crystal; space group; theory; remark; energy of mixing from Au2Pb and Au2Ge in the Fd-3m structure [meV/atom]
Au4PbGe; I-4m2, tetragonal; r2SCANh; doubtful: it includes the strain energy of another functional's geometry; -8.739